Calculated properties

| Formula | Space group | System | Method | Remark | Result |
|---|---|---|---|---|---|
| monoclinic hafnium dioxide | P2_1/c | nitrogen incorporated on the oxygen sublattice next to tin incorporated on the hafnium sublattice, lowest formation energy configuration for each q | DD-r2SCAN | not checked against measurements | minimum principal component of the elastic dipole tensor, charge state -1, Fermi level at the valence band maximum (positive for expansion) -1.3 eV; elastic dipole tensor, middle principal component, q = -1, EF at VBM, positive if the defect expands the lattice 5.0 eV; maximum eigenvalue of the elastic dipole tensor Pij for q = -1 and EF = E_VBM (positive = expansive) 9.5 eV |
| wurtzite GaN | P63mc | Cd on Ga's site next to Mn on Ga's site, in its lowest form at each charge | DD-r2SCAN | not checked against measurements | minimum principal component of the elastic dipole tensor, charge state -1, Fermi level at the valence band maximum (positive for expansion) 9.3 eV; elastic dipole tensor, middle principal component, q = -1, EF at VBM, positive if the defect expands the lattice 14.4 eV; maximum eigenvalue of the elastic dipole tensor Pij for q = -1 and EF = E_VBM (positive = expansive) 14.9 eV |
| alpha-aluminium oxide | R-3c | carbon incorporated on the oxygen sublattice next to germanium incorporated on the aluminum sublattice, lowest formation energy configuration for each q | r2SCAN | the supercell may bias an open shell's anisotropy; not checked against measurements | minimum principal component of the elastic dipole tensor, charge state +1, Fermi level at the valence band maximum (positive for expansion) 6.0 eV; elastic dipole tensor, middle principal component, q = +1, EF at VBM, positive if the defect expands the lattice 8.4 eV; maximum eigenvalue of the elastic dipole tensor Pij for q = +1 and EF = E_VBM (positive = expansive) 18.2 eV |
| HfZrO4 | Pc | N on O's site next to Ta on Hf's site, an ordered alloy, in its lowest form at each charge | DD-r2SCAN | the supercell may bias an open shell's anisotropy; not checked against measurements | minimum principal component of the elastic dipole tensor, charge state -1, Fermi level at the valence band maximum (positive for expansion) -1.9 eV; elastic dipole tensor, middle principal component, q = -1, EF at VBM, positive if the defect expands the lattice 3.9 eV; maximum eigenvalue of the elastic dipole tensor Pij for q = -1 and EF = E_VBM (positive = expansive) 5.3 eV |